DFT results

kroehnkite Na2Cu(SO4)2·2H2O, (010) slab, outermost layer H, subsurface O, from the bulk band edges by r2SCAN => E_vac − E_CBM 4.9 eV
BeSiAsP [I212121], (001) slab, outermost layer a half layer of As, subsurface BeSi, from the bulk band edges by r2SCAN => E_vac − E_CBM 4.6 eV
Sc3WO7 [C2221], (110) slab, outermost layer a half layer of O, subsurface 2 O, O, Sc2W2, O, 2 O, 2 O and 2 O, from the bulk band edges by HSE06 => E_vac − E_CBM 4.2 eV
TbMoO4F [P21/c], (10-2) slab, outermost layer O, subsurface F and 2 O, from the bulk band edges by HSE06 (remark: 4f levels left out) => E_vac − E_CBM 3.6 eV
Ca4BiSbO [I4mm], (101) slab, outermost layer a half layer of CaO, subsurface Ca, from the bulk band edges by r2SCAN+rVV10 => E_vac − E_CBM 1.7 eV
Ca2ScGaTe5 [Cmc21], (010) surface, ending in ScTe over Te, from the bulk band edges by r2SCAN+rVV10 => E_vac − E_CBM 4.3 eV
Ba3Sb4O [P21/c], (011) slab, outermost layer Sb, subsurface Sb and Sb, from the bulk band edges by HSE06 => E_vac − E_CBM 3.0 eV
Pb5Zr2Ti3O15 [Pmm2], (100) surface, ending in Pb5O5 over Zr2Ti3O10, from the bulk band edges by r2SCAN => E_vac − E_CBM 2.5 eV
TiSn2O6 [P42/mnm], (101) slab, outermost layer a half layer of Ti, subsurface O, from the bulk band edges by HSE06 => E_vac − E_CBM 4.8 eV
Cu2GaCrO4 [P-3m1], (01-11) slab, outermost layer a half layer of Cr, subsurface O, from the bulk band edges by r2SCAN+U => E_vac − E_CBM 2.6 eV
ordered GeTe0.8Se0.2 [C2/m], (101) slab, outermost layer Ge5Te4Se, subsurface Ge5Te4Se, from the bulk band edges by HSE06 => E_vac − E_CBM 3.8 eV
LaAu3F12 [R-3c], (10-14) slab, outermost layer F (out of AuF2), subsurface F, AuF (out of AuF2) and F, from the bulk band edges by r2SCAN => E_vac − E_CBM 5.7 eV
CdI2-type vanadium diiodide [P-3m1], (01-13) slab, outermost layer I, subsurface V, from the bulk band edges by r2SCAN+U+rVV10 => E_vac − E_CBM 2.8 eV
potassium sulfamate [Pbcm], (100) slab, outermost layer K, subsurface N, from the bulk band edges by r2SCAN => E_vac − E_CBM 0.1 eV
Ca2MgWO6 [P21/c], (001) surface, ending in half a plane of Ca2O2 over 2 O, from the bulk band edges by r2SCAN => E_vac − E_CBM 1.1 eV
BaLu2O4 [Pnma], (100) slab, outermost layer a half layer of Ba, subsurface O, from the bulk band edges by r2SCAN => E_vac − E_CBM -0.6 eV